Computed values

According to r2SCAN+rVV10, the Pd_Au defect (4-fold site) in orthorhombic BaAu2GaSi (Cmme) (1 in 12) has a ΔE_sub of -0.49 eV.

At the DFT-r2SCAN level, Pb substituting for In (site 3 of 3) in ScIn3Al4N8 (P3m1) (1 in 9) shows a ΔE_sub of 2.54 eV.

At the DFT-HSE06 level, Pb substituting for Ga in Mg2GaSbN4 (Pmn21) (1 in 4) (remark: doubtful: it includes the strain energy of another functional's geometry) shows a ΔE_sub of 4.14 eV.

At the PET-MAD-S 1.6 (machine-learned potential) level, the Cd_Sn defect in cubic Ti3Sn (Pm-3m) (1 in 8) shows a ΔE_sub of 1.49 eV.

According to DFT-HSE06, the Zr_Sc defect in cubic LaScNi4 (F-43m) (1 in 4) has a ΔE_sub of 0.84 eV.

At the r2SCAN+SOC level, the Sb_Sn defect in hexagonal Y5Sn3 (P6_3/mcm) (1 in 12) (remark: doubtful: it includes the strain energy of another functional's geometry) shows a ΔE_sub of -0.66 eV.

At the rVV10 level, the I_Te defect (next to 3 Sb) in monoclinic GeSb2Se2Te2 (Cm) (1 in 12) shows a ΔE_sub of -0.03 eV.

According to DFT (LDA), Pb substituting for Sb in tetradymite-type Sb2SeTe2 (R-3m) (1 in 14) (remark: doubtful: it includes the strain energy of another functional's geometry) has a ΔE_sub of -0.21 eV.

According to DFT-HSE06, Zn substituting for Ga in Y2Ir3Ga (P63/mmc) (1 in 6) has a ΔE_sub of 0.96 eV.

According to DFT-r2SCAN, Cd substituting for Ca in CaMgNi2In4 (Amm2) (1 in 4) has a ΔE_sub of 1.61 eV.

According to DFT-HSE06, the N_Se defect in tetragonal Ta2Se (P4/nmm) (1 in 8) (remark: doubtful: it includes the strain energy of another functional's geometry) has a ΔE_sub of 0.02 eV.

At the DFT-r2SCAN level, the Sb_Bi defect in monoclinic Sc4GeCBi (P2_1/m) (1 in 4) shows a ΔE_sub of -0.65 eV.

At the DFT-PBEsol level, the In_Cd defect (site 1 of 3) in monoclinic ordered Cd0.375Hg0.625Se (Pm) (1 in 6) shows a ΔE_sub of 0.34 eV.

According to r2SCAN+SOC, the As_Si defect (site 9 of 10) in trigonal SnGeSi10 (P3m1) (1 in 40) has a ΔE_sub of 0.53 eV.

At the DFT-r2SCAN level, the S_Se defect in chalcopyrite silver aluminum diselenide (1 in 16) shows a ΔE_sub of -0.34 eV.

According to PET-OMat-S (machine-learned potential), the Al_Ga defect (next to 4 Sb) in trigonal ordered GaAs0.5Sb0.5 (P3m1) (1 in 16) has a ΔE_sub of 0.02 eV.

According to GAM, As substituting for P in chalcopyrite CdGeP2 (I-42d) (1 in 16) (remark: doubtful: it includes the strain energy of another functional's geometry) has a ΔE_sub of 0.10 eV.

At the r2SCAN+rVV10 level, the Zn_Al defect (site 2 of 2) in monoclinic ScAl2B3N6 (Cm) (1 in 6) shows a ΔE_sub of 3.89 eV.

At the r2SCAN+rVV10 level, Bi substituting for Sb in Cs2SnSb2 (C2/c) (1 in 12) (remark: doubtful: it includes the strain energy of another functional's geometry) shows a ΔE_sub of 0.22 eV.

According to r2SCAN+D3(BJ), the Sb_Se defect (site 4 of 4) in 4H-niobium(IV) selenide (P-6m2) (1 in 24) has a ΔE_sub of 2.10 eV.

At the MS1 level, the Ge_Mo defect in rhombohedral molybdenum(IV) sulfide (1 in 16) (remark: doubtful: it includes the strain energy of another functional's geometry) shows a ΔE_sub of 5.12 eV.

At the DFT-PBEsol level, the In_Al defect (site 1 of 3) in rhombohedral Pt2NiAl3 (R3m) (1 in 12) shows a ΔE_sub of 1.16 eV.

According to DFT-HSE06, the Au_Sn defect in orthorhombic ordered AgSn0.5Si0.5Te2 (Fmm2) (1 in 4) (remark: doubtful: it includes the strain energy of another functional's geometry) has a ΔE_sub of 0.42 eV.

According to DFT-HSE06, Br substituting for As in chalcopyrite ZnSiAs2 (I-42d) (1 in 16) (remark: doubtful: it includes the strain energy of another functional's geometry) has a ΔE_sub of 1.77 eV.